Q: What does r²SCAN give for ordered CsTa0.5Nb0.5O3 (C2/m, No. 12)?
A: The formation energy is -2.8 eV/atom.

Task: estimate the r²SCAN result for Pb4PdCs (I4/mcm, No. 140).
Answer: D_calc 8.23 g/cm³, E_compound − E_competing phases 17 meV atom⁻¹, cohesive energy Ec 2.95 eV/atom and density of states at the Fermi level 0.44 per eV per atom

Task: estimate the r2SCAN+U result for FeNiAgF6 (P42nm, No. 102).
Answer: current spin polarization along the optimal direction 0.0 %, maximum altermagnetic splitting ΔE_max 0.00 eV, average altermagnetic (AM) splitting of opposite-spin bands 0.000 eV and energy of the lowest non-altermagnetic order relative to the lowest altermagnetic order -5.5 meV per magnetic atom

Task: estimate the PBE result for ScTiCu2 (P4/mmm).
Answer: magnetic moment 0.0 Bohr magnetons per atom